## RbLiH2Br2Cl2 (space group C2), C2 order with 44% unlike pairs
PBEsol results
total energy with respect to the C2 configuration with 67% unlike-atom pairs: 2.311 meV per atom

## triclinic Mg2SiGeP2As2 (space group P1), P1 atomic arrangement with 50% mixed pairs
PET-OMat-S+D3(BJ) (machine-learned potential) results
total energy with respect to the C2 configuration with 67% unlike-atom pairs: 3.915 meV per atom